Simulation summary

Compound  Space group  Case  Theory  Remark  Result
MnCo  P-6m2  -  DFT-PBEsol  without LO-TO splitting  ω_max(Γ) 323 1/cm
MgO3Zn2  P3m1  +3% biaxial strain parallel to (0001)  DFT-r2SCAN  -  V/N 12 Å³ per atom
Ge4RuP4  P1  -1.5% biaxial strain in the (001) plane  DFT-HSE06  without LO-TO splitting  ω_max(Γ) 440 1/cm
HfMoNb  Imma  -  r2SCAN+SOC  -  average DOS within approximately ±0.2 eV of the Fermi level 0.970 states/eV per atom
CuHfSe3Tl  Cmcm  -  optB86b-vdW  -  theoretical smallest direct gap 0.415 eV
AlLa2Y  P4mm  -  DFT-r2SCAN  -  theoretical band gap 0.0 eV
B7N4P3  I-4m2  -  DFT (LDA)  doubtful: it includes the strain energy of another functional's geometry  formation energy per atom -0.8 eV/atom
BaO18Pb2V6  C2  -  DFT-HSE06  -  theoretical band gap 4.1 eV
K2NaLiTeSe  I212121  -  PET-OMat-S (machine-learned potential)  -  transverse wave speed cT in a polycrystalline solid 1.907 km s⁻¹; θD^el 202.0 K
Au2AgAl  Immm  -  r2SCAN+rVV10  doubtful: it includes the strain energy of another functional's geometry  formation energy per atom -0.2 eV/atom
AgCdCuSe2SiTe2  P1  -  DFT-HSE06  -  average distance from Ag to its 4 nearest neighbors 2.713 Å
O2Sc2Te  P-3m1  -  TASK  -  theoretical smallest direct gap 1.548 eV
H2PbS  Cm  -  DFT (LDA)  -  V/N 19 Å³ per atom
BaNaN  I4mm  -  revM11  -  theoretical band gap 5.6 eV
GeSi  Pmma  -  DFT-r2SCAN  -  crystallographic density Dx 3.915 g cm⁻³; average distance from each atom to its closest neighbor 2.386 Å; unit cell dimension a 3.922 Å; cell parameter along the b axis 3.927 Å; unit cell dimension c 5.546 Å; Si-site bond length averaged over the 4 nearest neighbours 2.386 Å
LiNOSi  Pmmn  -  DFT-r2SCAN  -  lowest zone-center optical phonon frequency (negative if imaginary) 235.7 1/cm; mean clamped-ion dielectric constant 3.840; directionally averaged long-wavelength refractive index 1.960